Simulation summary

crystal & symmetry & theory & remark & calculated band gap in the presence of spin-orbit coupling [eV] \\
\hline
K4CaU3O12 & Im-3m & HSE & - & 3.26 \\
HfAuZn2 & F-43m & r²SCAN & - & 0.00 \\
LaNiAuGa2 & P4/nmm & r²SCAN & - & 0.00 \\
Y2TaRuSi2 & P-4m2 & r²SCAN & - & 0.00 \\
Cr6RhIr5 & Immm & r²SCAN & - & 0.00 \\
Tl2AgF6 & P42/mnm & HSE & - & 0.00 \\
Y2CuAu3Ga4 & P-4m2 & r²SCAN & - & 0.00 \\
TiTaN & Pnma & r²SCAN & - & 0.00 \\
ScPd6Sb2 & C2/m & r²SCAN & - & 0.00 \\
SnTe2 (tin ditelluride) & R-3m & HSE & - & 0.00 \\
Y6AuBr10 & P-1 & r2SCAN+rVV10 & - & 0.00 \\
K2Au2PuTe4 & C2/m & r2SCAN+rVV10 & - & 0.00 \\
NaZn4Sb3 & P63/mmc & HSE & - & 0.05 \\
Bi3AsTe2 & C2/c & HSE & - & 0.00 \\
Tm5Os4Ge10 & P4/mbm & r²SCAN & 4f levels left out & 0.00 \\
Sr4Hf3SnO12 & P-1 & HSE & - & 5.93 \\
ZrTi2TaN4 & P2/m & r²SCAN & - & 0.00 \\
FeNi2Ir & Pmmn & r²SCAN & - & 0.00 \\
Zr2AuIn & Pmmm & r²SCAN & - & 0.00 \\
Ca3Ir2Ge4 & C2/m & r²SCAN & - & 0.00 \\
Au14ZnIn & P4/mmm & r²SCAN & - & 0.00 \\
Ti6CSb & R-3 & r²SCAN & - & 0.00 \\
Zr4SnC2Se & P-6m2 & r²SCAN & - & 0.00 \\
La2Rh5Ga2Sn & P4/mbm & r²SCAN & - & 0.00 \\